Calculated properties

Q: What does r²SCAN+rVV10 give for a 4-atom tantalum nucleus on the clean AlN(101̄0) surface (most stable 3D or vertical isomer)?
A: The shortest Ta-Ta distance within the cluster is 2.44 Å, the shortest distance to a surface N atom is 2.06 Å, the net Bader charge on the cluster is 0.31 e, the net Hirshfeld spin moment on the cluster is 1.6 μB and the adhesion energy against the free cluster frozen in this shape (positive if bound) is 8.00 eV.